Simulation summary

Sr3SnCl8 (space group #139) by r²SCAN+rVV10 → theoretical direct band gap with SOC 4.29 eV
NaTl3W2O8 (space group #164) by r2SCAN meta-GGA → theoretical direct band gap with SOC 3.97 eV
PtGe2Te2S2 (space group C2/m) by r²SCAN+rVV10 → theoretical direct band gap with SOC 0.47 eV
Cs2KSn2F7 (space group #12) by r2SCAN meta-GGA → theoretical direct band gap with SOC 3.84 eV